DFT results

* isolated slab with 6 metal-atom layers built from bulk ferroelectric Pca21 HfO2 in the (001) orientation, polar c axis, 1×2 supercell, 2 OH⁻ adsorbed on the positive surface and as many H⁺ on the negative, 1 Ca substituting for Hf and 1 O vacancy, all per 52 Å² cell, dopants in the central layers: LDA on r2SCAN+rVV10 geometries (remark: not checked against measurements; includes a lasting rearrangement of the host; includes a rearrangement of a face) solution energy per Ca, taking up rock-salt CaO and giving off monoclinic HfO2 -0.121 eV per Ca